Simulation summary

At the RPBE on rescaled rev-vdW-DF2 geometries level, S in place of one Mo atom 3.1 Å below the Si-terminated tetragonal MoSi2(112) surface (S relaxes off the site) (remark: the same calculation in rev-vdW-DF2 missed its lab check on pure metals) shows an E_sub (S from H₂S(g) − H₂(g), Mo to Mo(s)) of 4.35 eV and an energy change on moving the impurity to this site from an equivalent site 5.0 Å below the surface of -0.78 eV.